Calculated properties

GaN (gallium nitride) [P6_3mc], Li substituting for Ga at an undissociated basal screw dislocation, Burgers vector 1/3⟨11-20⟩, line along ⟨11-20⟩, core structure: shuffle set, in the middle of a six-membered ring, one defect per 12.7 Å of line | r²SCAN | nearest-neighbour distance of Li in the bulk, charge state -2: 2.03 Å | Lowdin charge of Li, bulk defect in charge state -2: 0.78 e
AlN (aluminum nitride) [P6_3mc], interstitial Li atom at a perfect basal ⟨a⟩ screw dislocation, Burgers vector 1/3⟨11-20⟩, line along ⟨11-20⟩, core structure: shuffle set, in the middle of a six-membered ring, one defect per 12.4 Å of line | r²SCAN | Li nearest-neighbour distance at the dislocation core (q = +1): 1.92 Å | Loewdin partial charge of the lithium atom at the dislocation core, for overall defect charge +1: 0.84 e | lowest-energy site to core center distance (q = +1): 3.3 Å | excess Voronoi volume of its most stable site in the clean dislocation core, for charge state +1: 1.2 %